Within r2SCAN+rVV10, dicobalt hexacarbonyl tert-butylacetylene adsorbed on Si0.5Ge0.5(100)-(2×1), with one Cl on each dimer atom (coverage 0.41 per nm², intact) (remark: one random arrangement of the alloy) is found to have a shortest nonbonded H···Cl distance between adsorbate H and surface Cl of 2.85 Å.